## GaAl3SbAs3 (space group Pmm2)
LDA results
enthalpy of mixing ΔH_mix from the Pmm2 end members GaAl3As4 and GaAl3Sb4: 11.19 meV atom⁻¹